1. Sc2Mg2Hf3 [Cmmm]: r²SCAN width of the energy range where the principal components of Re ε differ in sign 0.00 eV, mean interband ε″ (800–2500 nm) 51
2. PtSrGeSi [Cmcm]: r²SCAN width of the energy range where the principal components of Re ε differ in sign 0.00 eV, mean interband ε″ (800–2500 nm) 22
3. Au4RhMg2 [I4/mmm]: r²SCAN width of the energy range where the principal components of Re ε differ in sign 0.00 eV, mean interband ε″ (800–2500 nm) 35
4. Zn15Nb [P-6m2]: r²SCAN width of the energy range where the principal components of Re ε differ in sign 0.00 eV, mean interband ε″ (800–2500 nm) 63